DFT results

Crystal & Symmetry & Case & Method & Remark & Result \\
\hline
monoclinic gallium(II) sulfide & C2/m & free-standing 2D crystal, number of layers: 3 & r²SCAN+D3(BJ) & - & electron affinity χ 3.5 eV \\
monoclinic AgNCO & P2$_1$/m & $\mathrm{Ge_{Ag}}$ center, 1 out of 8 & rVV10 & - & substitution energy 0.9 eV \\
orthorhombic iron antimonate & Cmmm & - & PBEsol+DMFT & - & largest persistent d-electron local moment in the paramagnet 4.720 Bohr magnetons; max. d-shell μ$_{inst}$ 4.747 Bohr magnetons \\
orthorhombic Ca$_2$PtAu & Amm2 & neutral $\mathrm{Pt_{Au}}$ center, 24-site supercell, all Δμ = 0 relative to the elemental phases & HSE06 & doubtful: it includes the strain energy of another functional's geometry & formation energy -0.4 eV \\
monoclinic NbMoS$_3$Se & Cm & free-standing 2D crystal, 1L & LDA & - & highest spin magnetic moment among all atomic sites 0.001 Bohr magnetons \\
orthorhombic V$_3$W$_3$Mo$_2$(010) surface & Immm & 10.9 Å thick & r²SCAN+SOC & doubtful: it includes the strain energy of another functional's geometry & surface energy 3.2 J m⁻² \\
kesterite-type CZTSe & - & $\mathrm{Te_{Cu}}$ center (site 1 of 2), 1 out of 8 & LDA & doubtful: it includes the strain energy of another functional's geometry & substitution energy 2.2 eV \\
tetragonal Ti$_2$WCr$_3$ & P4/mmm & - & BEEF-vdW & doubtful & average volume per atom 14 Å³ per atom \\
clausthalite (lead selenide) & - & $\mathrm{Ni_{Pb}}$ center, 1 out of 16 & mBEEF & doubtful: it includes the strain energy of another functional's geometry & substitution energy 1.3 eV \\
rhombohedral Mo$_3$Co$_3$Al$_2$ & R32 & $\mathrm{Cu_{Al}}$ center, 1 out of 8 & HSE06 & doubtful: it includes the strain energy of another functional's geometry & substitution energy 1.2 eV \\
monoclinic MgMnBi$_2$S$_4$Br$_2$ & C2/m & $\mathrm{P_{S}}$ center (4-fold site), 1 out of 12 & r2SCAN & not the ground state & lattice parameter along the a axis 12.71 Å; lattice constant b 3.919 Å; lattice parameter c 9.606 Å; average distance from the impurity site to the 4 nearest atoms 2.607 Å; change in average atomic volume -0.118 % \\
tetragonal InSn$_5$GaBi & P4/mmm & - & GAM & doubtful: it includes the strain energy of another functional's geometry & mixing energy relative to In$_6$GaBi and Sn$_6$GaBi in the P4/mmm structure 5.997 meV per atom \\
WMo2VTe8 & Pmm2 & neutral Te vacancy (site 3 of 4), 24-atom cell, from the pure elements & r2SCAN & doubtful: it includes the strain energy of another functional's geometry & formation energy 1.7 eV \\
monoclinic In$_2$Ga$_2$SnO$_8$ & C2/m & neutral $\mathrm{Sn_{Ga}}$ center, 39-atom supercell & LDA & - & calculated largest gap near E$_F$ 1.499 eV; calculated HOMO-LUMO gap 0.000 eV \\
InGaAsSb & P4mm & (110) surface, 13.4 Å film & HSE06 & - & calculated energy band gap 0.0 eV \\
monoclinic Pt$_6$Ag$_5$(100) surface & C2/m & 7.4 Å thick & r2SCAN & - & calculated energy band gap 0.0 eV \\
monoclinic Hf$_2$V$_2$C$_3$N & C2/m & - & HSE06 & - & calculated energy band gap 0.0 eV \\
monoclinic Zr$_2$Ti$_3$RuN$_6$ & C2/m & $\mathrm{C_{N}}$ center (site 1 of 2), with 4.17% carbon & HSE06 & doubtful: the cells may differ in a second way, such as a distortion that only some of them made, so their differences needn't come from the stated change & DOS near E$_F$ (about ±0.4 eV) 0.267 states/eV per atom \\
monoclinic Cd$_8$ZrTi$_3$O$_{16}$ & P2 & - & LDA & doubtful: it includes the strain energy of another functional's geometry & E$_f$ -2.2 eV per atom \\
Rb3K2CuSb2 & R-3m & Ca substituting for Rb (next to 3 Cu, 4 K, 4 Rb and 3 Sb), 1 in 12 & PBEsol & doubtful: the moment doesn't fit the electron count, so bands are partly filled on this k-mesh & calculated largest gap near E$_F$ 0.595 eV; calculated HOMO-LUMO gap 0.000 eV \\
tetragonal NiAgCu$_2$(100) surface & I4/mmm & 9.3 Å thick & WC & doubtful: it includes the strain energy of another functional's geometry & surface energy 1.9 J m⁻² \\
tetragonal PtPdNi$_2$Si$_2$ & P4mm & neutral $\mathrm{Ni_{Pt}}$ center, 24-site supercell, all Δμ = 0 relative to the elemental phases & PET-OMat-S (machine-learned potential) & - & formation energy 0.7 eV \\
tetragonal Y$_3$ScAl$_4$(110) surface & P4/mmm & 4.9 Å thick & HSE06 & - & DOS near E$_F$ (about ±0.2 eV) 0.562 states/eV per atom \\
orthorhombic Hg$_3$ZnS$_2$Se$_2$ & Pmm2 & $\mathrm{Br_{Se}}$ center, 1 out of 8 & LDA & doubtful & substitution energy -0.2 eV \\
LaHI$_2$ & - & neutral $\mathrm{V_{La}}$ center in a sheet, 64-atom supercell & r2SCAN & - & total spin magnetic moment of the cell 3 Bohr magnetons; highest spin magnetic moment among all atomic sites 0.618 Bohr magnetons \\
rhombohedral Y$_2$PTe(11-20) surface & R-3m & 4.1 Å thick & LDA & doubtful: it includes the strain energy of another functional's geometry & surface energy 1.2 J m⁻² \\
tetragonal SrCuO$_2$ & - & $\mathrm{Mo_{Sr}}$ center, 1 out of 8 & r²SCAN+D3(BJ) & doubtful: differences from other cells or methods may come from unequal k-meshes, smearings or other settings & highest spin magnetic moment among all atomic sites 1.292 Bohr magnetons \\
tetragonal NdCuGa$_3$ & I4mm & - & PBEsol+U & - & calculated energy band gap 0.0 eV \\
chalcopyrite BeGeAs$_2$(110) surface & - & 15.3 Å thick & PBEsol & - & electron affinity χ 4.8 eV \\
cubic NiZnAs & F-43m & $\mathrm{Co_{Ni}}$ center, 1 out of 8 & r2SCAN & - & DOS near E$_F$ (about ±0.4 eV) 0.471 states/eV per atom \\
monoclinic NaBaTa$_2$O$_6$ & C2/m & $\mathrm{S_{O}}$ center (site 2 of 2), 1 out of 18 & MACE-MPA-0 (machine-learned potential) & - & substitution energy 4.0 eV \\
monoclinic Pt$_5$Sn & C2/m & - & HSE06 & - & calculated energy band gap 0.0 eV \\